DFT results

Compound & Symmetry & Case & Theory & Mean distance to the closest neighbouring atom [Å] & Separation of the film's two opposite outermost atomic planes [Å] & Shortest nearest-neighbor distance [Å] \\
\hline
BaSrCa2Sb2O & I4mm & (100) surface, 7.2 Å film & r2SCAN & 2.768 & 4.902 & 2.305 \\